DFT results

In on the Hf site complexed with an O vacancy in m-hafnium(IV) oxide (most favourable atomic arrangement for each defect charge) was studied in DD-r2SCAN (remark: not checked against measurements), where its transition level above valence band (+2/+1) equals 0.71 eV, its pressure coefficient of the transition level's height above the valence band (+2/+1) equals -6 meV/GPa and its pressure coefficient of the transition level's depth below the conduction band (+2/+1) equals 14 meV/GPa.